Computed values

At the r2SCAN+rVV10 level, the indium bismuth selenide In3BiSe (P21/m, No. 11) shows a σ_abs/V for a small spherical nanoparticle in water at λ = 400–700 nm of 10 μm²/μm³ and a σ_abs/V for a small spherical nanoparticle in water at λ = 700–1350 nm of 2.9 μm²/μm³.